Task: estimate the PBEsol result for a neutral Ag vacancy defect in rocksalt AgBr (Ag-rich limit, 32-atom supercell).
Answer: E_f 0.1 eV